amorphous InGaZnO4 quenched at 270 K/ps, O atom (bonded to 2 In, 1 Ga and 1 Zn; 3.06 Å from the defect) at an O vacancy holding one H (charge -1; as H on metal; the missing O was bonded to 2 In and 2 Ga; nearest metals Ga at 2.1 Å, In at 2.4 Å, Ga at 2.4 Å, In at 2.8 Å and In at 3.2 Å) / HSE06 on r2SCAN geometries (remark: such values missed their lab check; a learned potential made the glass; it may ionize in a larger cell; metals trap two of the electrons, and in HSE06 such forms are almost never as stable as charge +1; includes a lasting rearrangement of the glass) / oxygen-17 quadrupolar coupling C_Q: -1.82 MHz